Simulation summary

According to LDA, CaSnSeO6 (P312, trigonal) has an atomic volume of 12.1 Å^3/atom. According to r2SCAN+rVV10, CdPbTeO6 (P312, trigonal) has an atomic volume of 13.3 Å^3/atom.